Compound & Space group & Case & Method & Remark & Result \\
\hline
hexagonal ordered Ga$_{0.5}$Al$_{0.5}$Te & P$\bar{6}$m2 & Si on the Ga site, 1-in-8 replacement & BEEF-vdW & - & computed largest energy gap near the Fermi level 0.342 eV; computed ε(lowest unoccupied) − ε(highest occupied) 0.000 eV \\
Ca$_{2}$LaAu$_{2}$ & - & (101)-oriented film, thickness ≈ 8 Å, indices referred to the ordered cell, Sr substituted for the outermost Ca & hybrid DFT (HSE06) & - & computed bandgap 0.00 eV \\
triclinic In$_{6}$GaSb$_{7}$ & P1 & neutral vacant In site (site 2 of 6), periodic cell with 28 atoms & hybrid DFT (HSE06) & - & computed largest energy gap near the Fermi level 0.216 eV; computed ε(lowest unoccupied) − ε(highest occupied) 0.000 eV \\
orthorhombic MgYGaS$_{4}$ & Imma & neutral vacant S site (next to 1 Ga, 1 Mg and 2 Y), 28 atoms per supercell, pure elements as reference & DFT (r2SCAN) & - & E$_{form}$ 3.34 eV \\
monoclinic WAlO$_{4}$ & C2/m & Mo on the Al site, 1-in-8 replacement & DFT (PBEsol) & - & total spin magnetic moment of the cell 2.999 μB; largest on-site spin moment 1.367 μB \\
SrRuO3 & I4/mcm & Zr substituting for Ru, 1 in 8 & DFT (r2SCAN) & - & density of electronic states g(E) within roughly 0.4 eV on either side of the Fermi level 0.244 states/eV per atom; spin polarisation in the vicinity of the Fermi level -85.79 %; total spin magnetic moment of the cell 14 μB; largest on-site spin moment 1.352 μB \\
(11$\bar{2}$0) trigonal InAuSb$_{2}$ surface & P3m1 & 8.6 Å thick layer & PBEsol+D3(BJ) & - & density of electronic states g(E) within roughly 0.2 eV on either side of the Fermi level 0.101 states/eV per atom \\
monoclinic ordered Sr$_{2}$Si$_{0.5}$Ge$_{0.5}$F$_{8}$ & C2/m & - & DFT (r2SCAN) & - & ΔH$_{f}$ -3.73 eV atom⁻¹ \\
Ba2AuSb & P4/mmm & Sr substituting for Ba, 25% Sr & DFT-LDA & - & density of electronic states g(E) within roughly 0.4 eV on either side of the Fermi level 0.386 states/eV per atom \\
trigonal Y$_{3}$Au$_{2}$Ag$_{3}$ & P31m & neutral vacant Y site, 24 atoms per supercell, pure elements as reference & DFT (PBEsol) & - & E$_{form}$ 2.94 eV \\
Rb6AsBi & P-6m2 & - & hybrid DFT (HSE06) & - & ΔH$_{f}$ -0.33 eV atom⁻¹ \\
triclinic Ba$_{8}$IrO$_{2}$ & P$\bar{1}$ & neutral vacant Ba site (9-fold site), 33 atoms per supercell, pure elements as reference & vdW-DF & doubtful: it includes the strain energy of another functional's geometry & E$_{form}$ 2.34 eV \\
trigonal Ni$_{9}$Ag$_{2}$AuC$_{3}$ & P$\bar{3}$m1 & - & optPBE-vdW & - & density of electronic states g(E) within roughly 0.4 eV on either side of the Fermi level 0.848 states/eV per atom; spin polarisation in the vicinity of the Fermi level -8.14 %; largest on-site spin moment 0.198 μB; ΔE$_{mix}$ vs. Pm$\bar{3}$m Ni$_{3}$AuC and Pm$\bar{3}$m Ni$_{3}$AgC -0.575 meV per atom \\
WTlOBr4 & P-1 & S substituting for O, 1 in 4 & r²SCAN+rVV10 & - & lattice parameter a 3.976 Å; b 6.779 Å; length of lattice vector c 7.590 Å; mean distance between the dopant and its 2 nearest neighbours 2.198 Å; change in average atomic volume 2.726 % \\
Nb5Ge2Sb & I4/mcm & neutral Nb vacancy (4-fold site), 32-atom cell, from the pure elements & DFT (PBEsol) & doubtful: it relaxed to a cell whose proportions differ from the given one's by over 8% & E$_{form}$ 1.68 eV \\
Zn2CuGaS4 & I-42m & - & HSE12s & - & m$_{h}$* (harmonic average over directions) 0.574 mₑ \\
Ti$_{2}$ZnAl$_{3}$ & - & (100)-oriented film, thickness ≈ 8 Å, indices referred to the ordered cell, In substituted for the outermost Al & WC & - & computed bandgap 0.00 eV \\
monoclinic Ga$_{6}$N$_{3}$As$_{2}$Sb & Cm & Ge on the Ga site (site 4 of 6), 1-in-18 replacement & MACE-MPA-0 (machine-learned potential) & - & energy of substitution 0.80 eV \\
(11$\bar{2}$0) rhombohedral InBiSe$_{2}$ surface & R3m & 8.4 Å thick layer & optB86b-vdW & doubtful: it includes the strain energy of another functional's geometry & specific surface energy 0.44 J/m² \\
cubic NbO & Pm$\bar{3}$m & W on the Nb site, dopant: W, 4.17% & DFT (PBEsol) & - & density of electronic states g(E) within roughly 0.4 eV on either side of the Fermi level 0.440 states/eV per atom \\
RhSi2 & C2/m & Au substituting for Rh (site 2 of 2), 1 in 12 & DFT (PBEsol) & - & energy of substitution 1.79 eV \\
monoclinic HfPtZn & P2$_{1}$/m & - & mBEEF & - & density of electronic states g(E) within roughly 0.4 eV on either side of the Fermi level 0.410 states/eV per atom \\
D019 WIr$_{3}$ & - & neutral vacant Ir site, periodic cell with 24 atoms & DFT (PBEsol) & - & density of electronic states g(E) within roughly 0.4 eV on either side of the Fermi level 0.559 states/eV per atom \\
Fe2Ni3Pt4 & Fmm2 & - & EAM (force field) & - & atomic volume 12.4 Å³ per atom \\